Calculated properties

Compound  Symmetry  System  Functional  Result  lab value
cubic NpSn3  Pm-3m  (001) plane strained biaxially by +4.5%, remaining dimensions unchanged  LDA  mean density of states in a window of roughly ±0.4 eV centred on EF 1.847 states/eV per atom; largest atomic spin magnetic moment 3.764 μ_B; strain energy per atom 47.66 meV per atom; mean biaxial stress (tension positive) 6.319 GPa  unstrained NpSn3 (AuCu3 type, Pm-3m): ordered moment = 0.29 μB (for Np, from Mössbauer effect, not neutrons)
MgHf3Ir2NiIn2  Amm2  -  PBEsol+DMFT  maximum dynamically screened moment of a d shell in the paramagnetic state 0.035 μ_B; largest instantaneous d-shell magnetic moment 0.931 μ_B; quasiparticle mass renormalisation 1.034  -
tetragonal Au5Cu3  P4/mmm  -  HSE06  mean density of states in a window of roughly ±0.2 eV centred on EF 0.201 states/eV per atom  -
orthorhombic EuNi  Cmcm  -  PET-OMat-S (machine-learned potential)  modulus of rigidity (Hill average) 23.54 GPa; E_VRH 60.01 GPa; ν (Hill average) 0.275; longitudinal wave velocity of the polycrystalline aggregate 3.120 km s⁻¹; polycrystalline shear wave velocity 1.740 km s⁻¹; Debye temperature ΘD from the average sound velocity 204.3 K  -
KTlO  C2/m  +1.6% uniaxial strain along [100]  PBEsol  hole effective mass (harmonic mean over directions) 1.485 m_e  -
Ni3Te4  R-3m  at 15 GPa  PBEsol  theoretical Eg 0.00 eV  -
BaTiAs2O8  P-3  -  HSE06  theoretical Eg 4.67 eV  -
rhombohedral C2N2NbTi3  R3m  -4.5% uniaxial strain parallel to [11-20]  HSE06  mean density of states in a window of roughly ±0.2 eV centred on EF 0.277 states/eV per atom; strain energy per atom 33.43 meV per atom; axial stress under uniaxial loading (tensile positive) -24.15 GPa  -